Computed values

| compound | space group | case | functional | remark | result |
|---|---|---|---|---|---|
| Ag3SbS2Se2 | C2 | - | DFT-HSE06 | - | enthalpy of formation -0.19 eV atom⁻¹ |
| Hf2MoIn | P4/mmm | at 6 GPa | WC | without LO-TO splitting | top zone-centre optical mode 206 cm^-1 |